First-principles data

Calculations on a Mo self-adatom on Mo(110) with 25 at.% Ge in the outermost layer with r2SCAN+rVV10 (remark: the added element's arrangement is assumed) yield a minimum adatom–Mo distance at the TS of the lowest-barrier hop of 2.22 angstrom, a height h at the TS of the most favorable hop, above the top atom of the clean surface of 1.53 angstrom, a net Bader charge at the saddle point of the lowest-energy hopping path of 0.05 e and an adatom local spin magnetic moment, magnitude, by Hirshfeld analysis at the saddle of the minimum-barrier hop of 0.00 Bohr magnetons.

Calculations on one silver atom adsorbed on the bare (001) face of β-phase Mo$_2$N with rev-vdW-DF2 yield a shortest distance to an Mo atom at the most stable adsorption site of 2.88 angstrom, a z$_{ad}$ − z$_{top}$(clean) at the lowest-energy site of 1.67 angstrom, a Bader charge at the lowest-energy site of -0.30 e and an abs(m$_s$) of the adatom from Hirshfeld partitioning, lowest-energy adsorption site of 0.00 Bohr magnetons.